baddeleyite-type HfO2, F–Nb defect pair (F_{O}–Nb_{Hf}), charge +1, spin 1/2, on the O site with 3 Hf at a mean 2.08 Å, about C1 symmetry, nucleus: Hf with 7 O at 2.04 to 2.28 Å, 3.47 Å from the atom with the most spin by r2SCAN on HSE06 geometries (remark: hardly checked against measurements for such a metal; the isotropic part lacks core polarization) -> isotropic component of the ¹⁷⁷Hf hyperfine tensor 8.11 MHz, ¹⁷⁷Hf anisotropic hyperfine parameter b (A∥ = a + 2b) 0.33 MHz
HfZrO4 in Pc, La–Y defect pair (La_{Hf}–Y_{Hf}), polar orthorhombic phase, Hf and Zr in alternate (001) planes, charge -1, spin 1/2, about C1 symmetry, nucleus: Hf with 7 O at 2.05 to 2.19 Å, 3.12 Å from the atom with the most spin by r2SCAN on HSE06 geometries (remark: this charge is never the stable one; the isotropic part lacks core polarization) -> isotropic component of the ¹⁷⁷Hf hyperfine tensor -8.28 MHz, ¹⁷⁷Hf anisotropic hyperfine parameter b (A∥ = a + 2b) -0.28 MHz